At the HISS level, GaAlS2Se [Cm] shows a computed E$_{gap}$ of 3.47 eV.